Computed values

Q: What does r2SCAN+rVV10 give for Cl₆LuY in No. 14?
A: The total magnetic moment per atom is 0.00 Bohr magnetons per atom.

Q: What does r2SCAN+U give for B₂CoO₄ in No. 7?
A: The average volume per atom is 8.4 Å³ per atom.

Q: What does r2SCAN give for C₆Gd in No. 191?
A: The average volume per atom is 10.6 Å³ per atom.

Task: estimate the r2SCAN result for MAB phase Mo2AlB2 in Cmmm.
Answer: B0 251 GPa

Q: What does r2SCAN give for BiF₇Mg in No. 15?
A: The ΔHf is -2.56 eV per atom.

Q: What does r2SCAN give for Tl2HgZnF6 in R-3?
A: The ΔHf is -2.04 eV per atom.

Q: What does r2SCAN+U give for CrF₆W in No. 146?
A: The average volume per atom is 14.1 Å³ per atom.

Q: What does r2SCANh give for BeN₂Ti in No. 186?
A: The calculated Eg is 2.16 eV.

Q: What does r2SCAN give for RbLuCdF6 in P-6?
A: The average volume per atom is 13.3 Å³ per atom.

Task: estimate the r2SCAN result for YGe2 in I41/amd.
Answer: G 22 GPa and Young modulus 61 GPa

Q: What does HSE06 give for IrO₂Rb in No. 166?
A: The calculated minimum vertical gap between the valence and conduction bands is 3.73 eV.

Q: What does HSE06 give for AsHg₄I₅ in No. 64?
A: The calculated Eg is 1.83 eV.